Q: What does EAM (force field) give for trigonal Co3Cu4Pt [P3m1, #156] (+0.8% biaxial strain in the (0001) plane)?
A: The volume is 11.9 Å³ per atom.

Q: What does DFT (PBEsol) give for orthorhombic Ba3ZrTi2O9 [Cmmm, #65] (+1.6% uniaxial strain along [100])?
A: The computed E_g is 1.89 eV.

Task: estimate the r²SCAN+rVV10 result for monoclinic InSe (+3.6% biaxial strain in the (001) plane).
Answer: strain energy E_s 14.06 meV/atom and average in-plane stress (σ_xx + σ_yy)/2 (tensile > 0) 2.438 GPa

Task: estimate the DFT (PBE) result for orthorhombic PtNiGe [Amm2, #38].
Answer: D(E) averaged from about 0.2 eV below to about 0.2 eV above E_F 0.283 states/eV per atom

Task: estimate the RPBE result for a free-standing 2D crystal of HfSnSe2S2 (+1.6% uniaxial strain in its plane, at right angles to a shortest lattice vector) (remark: doubtful).
Answer: work function Φ 6.05 eV

Q: What does PW91 give for orthorhombic ZrGeO4 [Cmmm, #65]?
A: The hole effective mass (harmonic mean over directions) is 1.658 m_e.

Task: estimate the r2SCAN meta-GGA result for triclinic FeCrF5 [P-1, #2].
Answer: net spin moment 0.00 μ_B/atom

Q: What does DFT-LDA give for tetragonal Mg3FeTe4 [P-4m2, #115] (+3.6% biaxial strain in the (110) plane)?
A: The maximum site-projected spin moment is 2.748 μ_B, the strain energy E_s is 8.104 meV/atom and the average in-plane stress (σ_xx + σ_yy)/2 (tensile > 0) is 1.162 GPa.

Task: estimate the rSCAN result for In2S [Pn-3m] (remark: doubtful: it includes the strain energy of another functional's geometry).
Answer: formation energy from the elements 0.36 eV atom⁻¹

Q: What does r²SCAN+D3(BJ) give for double perovskite Ca2TiSiO6 (+4.5% biaxial strain in the (001) plane)?
A: The effective mass of electrons is 1.22 m_e.

Task: estimate the DFT (PBE) result for tetragonal PbTiO3 [P4mm, #99] (-1.5% uniaxial strain along [001]) (remark: doubtful: it relaxed to a cell whose proportions differ from the given one's by over 8%).
Answer: computed E_g 1.96 eV

Task: estimate the PBEsol+U result for cubic SnSiO4 [F-43m, #216] (on the lattice of GeSiO4) (remark: doubtful).
Answer: hole effective mass (harmonic mean over directions) 3.402 m_e

Task: estimate the MACE-MPA-0 (machine-learned potential) result for trigonal Sn4GeSiO8 [P3m1, #156].
Answer: wavenumber of the lowest-lying optical phonon at the Brillouin zone centre (negative if imaginary) -152.1 cm⁻¹

Task: estimate the optB88-vdW result for orthorhombic ZrIrSi [Pnma, #62] (on the lattice of TaIrSi).
Answer: D(E) averaged from about 0.4 eV below to about 0.4 eV above E_F 0.536 states/eV per atom

Q: What does AM05 give for rhombohedral CoFe [R-3m, #166] (remark: doubtful: it includes the strain energy of another functional's geometry)?
A: The energy relative to the Pmm2 phase is 60.45 meV/atom.

Q: What does DFT-LDA give for cubic MgHgAl4O8 [F-43m, #216] (remark: doubtful: it includes the strain energy of another functional's geometry)?
A: The formation energy from the elements is -2.90 eV atom⁻¹.